DFT results

[r²SCAN] Ta2O5 [Cm], [100], [010] shear strain component = +1.5%: mean nearest-neighbour distance = 1.937 Å, smallest first-neighbour distance of oxygen = 1.861 Å
[PBEsol] GeSb2SeTe3, two-dimensional crystal, strained +3% along both in-plane axes: mean nearest-neighbour distance = 2.946 Å, out-of-plane distance between the outermost atoms = 10.32 Å, smallest first-neighbour distance of tellurium = 2.821 Å, longest Te–neighbour distance in the first coordination sphere = 3.224 Å
[r²SCAN] Cd3HgS4 [P3m1], +2% uniaxial strain along [11-20], other dimensions held: mean nearest-neighbour distance = 2.567 Å, smallest first-neighbour distance of mercury = 2.581 Å, longest Hg–neighbour distance in the first coordination sphere = 2.590 Å
[LDA] Li2CuAs [Fm-3m], cell parameters taken from Li2NaAs: mean nearest-neighbour distance = 2.715 Å, mean Cu-site bond distance (CN = 8) = 2.715 Å
[PBE] Ga3P2As [I-4m2], on the lattice of In3P2As: mean nearest-neighbour distance = 2.603 Å, mean Ga-site bond distance (CN = 4) = 2.613 Å
[PBE] TaVN2 [P-6], +1.5% uniaxial strain along [1-100], other dimensions held: mean nearest-neighbour distance = 2.025 Å, smallest first-neighbour distance of vanadium = 1.934 Å, longest V–neighbour distance in the first coordination sphere = 2.107 Å
[PBEsol] SnPbS2 [P4/mmm], +4.5% shear strain between [110] and [001]: mean nearest-neighbour distance = 2.913 Å, smallest first-neighbour distance of lead = 2.913 Å, longest Pb–neighbour distance in the first coordination sphere = 2.915 Å
[PBEsol] Ni2Ge [P63/mmc], +3% [0001] uniaxial strain, lateral dimensions fixed: mean nearest-neighbour distance = 2.392 Å, smallest first-neighbour distance of nickel = 2.296 Å, longest Ni–neighbour distance in the first coordination sphere = 2.634 Å
[PBEsol] TaOTe [Pmn21], cell parameters taken from TaOSe: mean nearest-neighbour distance = 2.242 Å, mean Te-site bond distance (CN = 3) = 2.787 Å
[PBE] HfSnSe4, two-dimensional crystal, εxx = +2%, other strain components zero, x ∥ shortest lattice vector: mean nearest-neighbour distance = 2.713 Å, out-of-plane distance between the outermost atoms = 3.156 Å, smallest first-neighbour distance of selenium = 2.699 Å, longest Se–neighbour distance in the first coordination sphere = 2.810 Å
[PBEsol] CuMnO2 [P-1], cell parameters taken from NaMnO2 (remark: doubtful: the cells may differ in a second way, such as a distortion that only some of them made, so their differences needn't come from the stated change): mean nearest-neighbour distance = 1.972 Å, mean Cu-site bond distance (CN = 6) = 2.361 Å
[PBEsol] Sc2BiAlO6 [R3], +2% [0001] uniaxial strain, lateral dimensions fixed: mean nearest-neighbour distance = 2.010 Å, smallest first-neighbour distance of aluminum = 1.944 Å, longest Al–neighbour distance in the first coordination sphere = 1.986 Å
[PBE] Ti3SiO8 [C2/m], +1.6% biaxial strain in (001), no Poisson relaxation: mean nearest-neighbour distance = 1.886 Å, smallest first-neighbour distance of titanium = 1.941 Å, longest Ti–neighbour distance in the first coordination sphere = 2.030 Å
[PBEsol] BiScSeTe2, sheet: mean nearest-neighbour distance = 2.868 Å, out-of-plane distance between the outermost atoms = 7.042 Å, lattice parameter a = 4.085 Å, b lattice parameter = 7.192 Å, mean Sc-site bond distance (CN = 6) = 2.863 Å
[PBEsol] MnCoPt6 [P4mm], +1.5% uniaxial strain along [100], other dimensions held: mean nearest-neighbour distance = 2.713 Å, smallest first-neighbour distance of cobalt = 2.689 Å, longest Co–neighbour distance in the first coordination sphere = 2.750 Å
[r2SCAN+D3(BJ)] Hf3NbS8 [P2/m], +3% [010] uniaxial strain, lateral dimensions fixed: mean nearest-neighbour distance = 2.514 Å, smallest first-neighbour distance of hafnium = 2.520 Å, longest Hf–neighbour distance in the first coordination sphere = 2.553 Å
[PBE] 4H-SiC [P63mc], +2% biaxial strain in the (0001) plane, other dimensions held: mean nearest-neighbour distance = 1.910 Å, smallest first-neighbour distance of carbon = 1.907 Å, longest C–neighbour distance in the first coordination sphere = 1.927 Å
[PBEsol] InS, two-dimensional crystal, strained +1.5% along both in-plane axes: mean nearest-neighbour distance = 2.531 Å, out-of-plane distance between the outermost atoms = 5.093 Å, smallest first-neighbour distance of indium = 2.531 Å, longest In–neighbour distance in the first coordination sphere = 2.781 Å
[PBEsol] VRuNb2O8 [Immm], +2% biaxial strain in (001), no Poisson relaxation (remark: doubtful): mean nearest-neighbour distance = 1.994 Å, smallest first-neighbour distance of ruthenium = 2.016 Å, longest Ru–neighbour distance in the first coordination sphere = 2.068 Å
[PBEsol] ordered Sc0.5In0.5N [C2/m], [001], [010] shear strain component = +1.5%: mean nearest-neighbour distance = 2.247 Å, smallest first-neighbour distance of nitrogen = 2.218 Å, longest N–neighbour distance in the first coordination sphere = 2.345 Å
[PBE] Fe5Co4Pd [P4/mmm], +2% biaxial strain in (001), no Poisson relaxation: mean nearest-neighbour distance = 2.507 Å, smallest first-neighbour distance of palladium = 2.725 Å, longest Pd–neighbour distance in the first coordination sphere = 2.853 Å
[rVV10] ZrPtS4 [C2/m], +1.6% [001] uniaxial strain, lateral dimensions fixed: mean nearest-neighbour distance = 2.489 Å, smallest first-neighbour distance of zirconium = 2.579 Å, longest Zr–neighbour distance in the first coordination sphere = 2.612 Å
[PBE] Sc3InN4 [Pmmm], +4.5% shear strain between [100] and [010]: mean nearest-neighbour distance = 2.262 Å, smallest first-neighbour distance of scandium = 2.230 Å, longest Sc–neighbour distance in the first coordination sphere = 2.291 Å
[PBE] C15 SrIr2, -3.6% [111] uniaxial strain, lateral dimensions fixed: mean nearest-neighbour distance = 2.826 Å, smallest first-neighbour distance of strontium = 3.129 Å, longest Sr–neighbour distance in the first coordination sphere = 3.345 Å
[PBEsol] Ni3Pt [Pm-3m], on the lattice of Ni3Fe: mean nearest-neighbour distance = 2.467 Å, mean Pt-site bond distance (CN = 12) = 2.467 Å
[rev-vdW-DF2] GeBi3SbTe7 [P3m1], -4.5% biaxial strain in (0001), no Poisson relaxation: mean nearest-neighbour distance = 3.000 Å, smallest first-neighbour distance of bismuth = 3.025 Å, longest Bi–neighbour distance in the first coordination sphere = 3.203 Å
[r²SCAN] ordered W0.5Mo0.5N [Pmm2], +1.5% [100] uniaxial strain, lateral dimensions fixed: mean nearest-neighbour distance = 2.178 Å, smallest first-neighbour distance of molybdenum = 2.197 Å, longest Mo–neighbour distance in the first coordination sphere = 2.236 Å
[PBEsol] ordered Zr0.25Hf0.75Si [Pmm2], cell parameters taken from ZrTa3Si4: mean nearest-neighbour distance = 2.607 Å, mean Hf-site bond distance (CN = 10) = 2.807 Å
[r²SCAN] CoAl3 [P4/mmm], +2.4% biaxial strain in (001), no Poisson relaxation: mean nearest-neighbour distance = 2.556 Å, smallest first-neighbour distance of aluminum = 2.477 Å, longest Al–neighbour distance in the first coordination sphere = 2.989 Å
[PBEsol] SbNbTe4, two-dimensional crystal, ΔL/L0 = +3% along the in-plane direction orthogonal to a shortest lattice vector, other dimensions clamped: mean nearest-neighbour distance = 2.863 Å, out-of-plane distance between the outermost atoms = 4.701 Å, smallest first-neighbour distance of antimony = 2.970 Å, longest Sb–neighbour distance in the first coordination sphere = 3.326 Å
[PBEsol] ordered W0.5Mo0.5O3 [Pmm2], [010], [100] shear strain component = +3.38%: mean nearest-neighbour distance = 1.820 Å, smallest first-neighbour distance of oxygen = 1.721 Å, longest O–neighbour distance in the first coordination sphere = 1.900 Å
[PBEsol] ScN [P63mc], on the lattice of InN: mean nearest-neighbour distance = 2.147 Å, mean Sc-site bond distance (CN = 4) = 2.160 Å